formula  space group  system  functional  result
monoclinic molybdenum nickel boride (Mo3Ni20B6)  C2/m, #12  (20-1) face, non-spin-polarized  r2SCAN meta-GGA  surface energy per unit area 2.50 J m⁻²
orthorhombic Hg3Te2Se  Imm2, #44  -  HSE06 hybrid DFT  calculated energy band gap 0.00 eV